Calculated properties

reaction Ir(MeCp)(cod)* → Ir(cod)* + (MeCp)* on Ir(211) precovered with 1.1 (MeCp) per nm², 1.82 nm² cell, cod: 1,5-cyclooctadiene by rev-vdW-DF2 (remark: this method missed its lab check on clean surfaces' barriers; it binds differently on the clean surface) => ΔE_TS relative to the clean surface (gas-phase reference for both) 0.53 eV
reaction Ru(hfac)2(CO)2* → Ru(hfac)(CO)2* + hfac* on Ru(0001) precovered with 3.8 NH per nm², 1.59 nm² cell, hfac: hexafluoroacetylacetonate by optB88-vdW//rev-vdW-DF2 (remark: the same calculation in rev-vdW-DF2 missed its lab check on clean surfaces' barriers; the clean surface was searched harder than the layer; DFT didn't follow the whole path; the clean surface's value is doubtful; it binds differently on the clean surface) => ΔE_TS relative to the clean surface (gas-phase reference for both) 0.13 eV
SiH2I2(a) → SiH2I(a) + I(a) on Si-terminated NiSi2(111) predosed to a coverage of 15.6 Ni atoms/nm², in-plane cell area 1.15 nm² by optB88-vdW//rev-vdW-DF2 (remark: the same calculation in rev-vdW-DF2 missed its lab check on clean surfaces' barriers; it binds differently on the clean surface) => ΔE_TS relative to the clean surface (gas-phase reference for both) -1.95 eV
reaction SiH3CH3* → SiH2CH3* + H* on Si-terminated CoSi2(111) precovered with 2.7 Me-amd per nm², 1.49 nm² cell, Me-amd: N,N'-dimethylacetamidinate by r2SCAN+rVV10//rev-vdW-DF2 (remark: the same calculation in rev-vdW-DF2 missed its lab check on clean surfaces' barriers; the layer has a lower arrangement that the search missed; counts from the reactant's rearranged layer; the top may be too high, as its layer is in a higher form than the reactant's; the clean surface's cell may differ in width; it binds differently on the clean surface) => ΔE_TS relative to the clean surface (gas-phase reference for both) 0.18 eV
MoO2Br2(a) → MoO2Br(a) + Br(a) on Si-terminated Mo3Si(110) predosed to a coverage of 11.8 O atoms/nm², in-plane cell area 1.35 nm² by RPBE//rev-vdW-DF2 (remark: the layer has a lower arrangement that the search missed; the saddle has no imaginary mode on a rigid slab; the surface itself rearranges; the layer rearranges into a higher form than its reference, and a lower one may exist) => ΔE_TS relative to the clean surface (gas-phase reference for both) 1.55 eV
cleavage of adsorbed SiH2I2 to adsorbed SiH2I plus adsorbed I on Ni-terminated δ-Ni2Si(100) (b < a < c) precovered to 22.9 Ni per nm², in-plane cell area 1.05 nm² by r2SCAN+rVV10//rev-vdW-DF2 (remark: the same calculation in rev-vdW-DF2 missed its lab check on clean surfaces' barriers; may include the slab's own magnetism; the saddle is mainly another motion than the bond's breaking; it binds differently on the clean surface; further bonds break past the saddle) => ΔE_TS relative to the clean surface (gas-phase reference for both) 0.98 eV
SiHCl3(ads) → SiCl3(ads) + H(ads) on Si-terminated PtSi(011), axes b < a < c, at an Pt precoverage of 17.7 nm⁻², in-plane cell area 1.58 nm² by rev-vdW-DF2 (remark: this method missed its lab check on clean surfaces' barriers; the clean surface was searched harder than the layer; the saddle is mainly another motion than the bond's breaking; it binds differently on the clean surface) => ΔE_TS relative to the clean surface (gas-phase reference for both) -0.56 eV
the reaction AlH(CH3)2* → Al(CH3)2* + H* on Al/Ir-terminated IrAl(110) precovered with 7.8 CH3 per nm², 1.02 nm² cell by optB88-vdW//rev-vdW-DF2 (remark: the same calculation in rev-vdW-DF2 missed its lab check on clean surfaces' barriers; the surface itself rearranges; the layer rearranges into a higher form than its reference, and a lower one may exist; the clean surface was searched harder than the layer; it binds differently on the clean surface; the clean surface's value is doubtful) => ΔE_TS relative to the clean surface (gas-phase reference for both) 2.92 eV
AlH(CH3)2(a) → Al(CH3)2(a) + H(a) on Al-terminated Al3Ta(110) predosed to a coverage of 7.2 Br atoms/nm², in-plane cell area 1.4 nm² by rev-vdW-DF2 (remark: this method missed its lab check on clean surfaces' barriers; the layer has a lower arrangement that the search missed; the barrier may be too high, as the path starts above the reactants' lowest state; the saddle has no imaginary mode on a rigid slab; the surface itself rearranges; counts from the reactant's rearranged layer; the top may be too high, as its layer is in a higher form than the reactant's; may include a further rebuilding of the surface; it binds differently on the clean surface) => ΔE_TS relative to the clean surface (gas-phase reference for both) 1.22 eV
reaction Ni(iPr-amd)2* → Ni(iPr-amd)* + iPr-amd* on Al/Ni-terminated NiAl(110) precovered with 2.4 CH3 per nm², 1.64 nm² cell, iPr-amd: N,N'-diisopropylacetamidinate by r2SCAN+rVV10//rev-vdW-DF2 (remark: the same calculation in rev-vdW-DF2 missed its lab check on clean surfaces' barriers; the clean surface was searched harder than the layer; only an estimate, as no saddle converged; it binds differently on the clean surface) => ΔE_TS relative to the clean surface (gas-phase reference for both) 0.10 eV
the reaction Mo((CH3)3CN)2(N(CH3)2)2* → Mo(CH3C(CH2)(CH3)N)((CH3)3CN)(N(CH3)2)2* + H* on Mo(321) precovered with 16.2 B per nm², 1.67 nm² cell by rev-vdW-DF2 (remark: this method missed its lab check on clean surfaces' barriers; the barrier may be far too high, as the path may not begin at the reactant's lowest pose; the clean surface was searched harder than the layer) => ΔE_TS relative to the clean surface (gas-phase reference for both) 1.17 eV
reaction Ti(N(CH3)2)3(Cp)* → Ti(cyclo[CCHCHCHCH])(N(CH3)2)3* + H* on Si-terminated C54-TiSi2(111) precovered with 17.6 Ti per nm², in-plane cell area 1.82 nm² by optB88-vdW//rev-vdW-DF2 (remark: the same calculation in rev-vdW-DF2 missed its lab check on clean surfaces' barriers; the program warned about an electronic state; the clean surface was searched harder than the layer; it binds differently on the clean surface) => ΔE_TS relative to the clean surface (gas-phase reference for both) -3.24 eV
the reaction Ru(Me-amd)2(CO)2* → Ru(CH3NC(CH3)NCH2)(Me-amd)(CO)2* + H* on Al-terminated RuAl(100) precovered with 1.9 CH3CH(CH2)CH3 per nm², 1.61 nm² cell, Me-amd: N,N'-dimethylacetamidinate by r2SCAN+rVV10//rev-vdW-DF2 (remark: the same calculation in rev-vdW-DF2 missed its lab check on clean surfaces' barriers; it binds differently on the clean surface) => ΔE_TS relative to the clean surface (gas-phase reference for both) -0.82 eV
reaction Rh(acac)(cod)* → Rh(cyclo[CH2CH2CHCHCH2CHCHCH])(acac)* + H* on Rh(211) precovered with 7.9 O per nm², 1.78 nm² cell, acac: acetylacetonate, cod: 1,5-cyclooctadiene by RPBE//rev-vdW-DF2 (remark: the barrier may be too high, as the path starts above the reactants' lowest state; the surface itself rearranges; the clean surface was searched harder than the layer; it binds differently on the clean surface) => ΔE_TS relative to the clean surface (gas-phase reference for both) 1.50 eV
bond scission step SiH3N(CH3)2* → SiH2N(CH3)2* + H* on the Co/Si-terminated (100) facet of CoSi at an initial coverage of 8.5 Cl* per nm², in-plane cell area 1.17 nm² by rev-vdW-DF2 (remark: this method missed its lab check on clean surfaces' barriers; the surface itself rearranges; the layer rearranges into a higher form than its reference, and a lower one may exist; it binds differently on the clean surface) => ΔE_TS relative to the clean surface (gas-phase reference for both) 2.26 eV
surface reaction SiH3Cl* → SiH2Cl* + H* on silicon-terminated tetragonal WSi2(112) precovered with 4.0 N(CH3)2/nm², in-plane cell area 1.24 nm² by RPBE//rev-vdW-DF2 (remark: the clean surface's value is doubtful; it binds differently on the clean surface) => ΔE_TS relative to the clean surface (gas-phase reference for both) 1.04 eV
the reaction Ti(CH3)Cl3* → Ti(CH3)Cl2* + Cl* on Al-terminated Al3Ti(110) precovered with 17.9 Ti per nm², 1.4 nm² cell by rev-vdW-DF2 (remark: this method missed its lab check on clean surfaces' barriers; the surface itself rearranges; the program warned about an electronic state; the clean surface was searched harder than the layer) => ΔE_TS relative to the clean surface (gas-phase reference for both) -4.58 eV
the reaction Mo((CH3)3CN)2(N(CH3)2)2* → Mo(CH3C(CH2)(CH3)N)((CH3)3CN)(N(CH3)2)2* + H* on Si-terminated tetragonal MoSi2(112) precovered with 4.8 CH3 per nm², 1.65 nm² cell by rev-vdW-DF2 (remark: this method missed its lab check on clean surfaces' barriers; the surface itself rearranges; the layer rearranges into a higher form than its reference, and a lower one may exist; it binds differently on the clean surface) => ΔE_TS relative to the clean surface (gas-phase reference for both) 3.18 eV
reaction SiH3CH3* → CH3* + SiH3* on Si-terminated IrSi(011) (axes b < a < c) precovered with 7.6 Si per nm², in-plane cell area 1.57 nm² by optB88-vdW//rev-vdW-DF2 (remark: the same calculation in rev-vdW-DF2 missed its lab check on clean surfaces' barriers; the surface itself rearranges; it binds differently on the clean surface) => ΔE_TS relative to the clean surface (gas-phase reference for both) -0.05 eV
reaction AlH(CH3)2* → Al(CH3)2* + H* on Al-terminated θ-CuAl2(001) precovered with 1.1 iPr-amd per nm², 1.83 nm² cell, iPr-amd: N,N'-diisopropylacetamidinate by RPBE//rev-vdW-DF2 (remark: the clean surface's cell may differ in width) => ΔE_TS relative to the clean surface (gas-phase reference for both) 0.43 eV
cleavage of Si2H6* into SiH3SiH2* and H* on NiSi(111) with Ni/Si termination and 1.9 preadsorbed EtCp per nm², in-plane cell area 1.54 nm² by RPBE//rev-vdW-DF2 (remark: it binds differently on the clean surface; the clean surface's cell may differ in width; the clean surface's value is doubtful) => ΔE_TS relative to the clean surface (gas-phase reference for both) 0.28 eV
elementary step SiH3N(CH3)2* → SiH2N(CH3)2* + H* on RuSi(110) (CsCl structure, Ru/Si termination) precovered with 12.3 F nm⁻², in-plane cell area 0.97 nm² by RPBE//rev-vdW-DF2 (remark: the layer has a lower arrangement that the search missed; the surface itself rearranges; counts from the reactant's rearranged layer; may include a further rebuilding of the surface) => ΔE_TS relative to the clean surface (gas-phase reference for both) 1.16 eV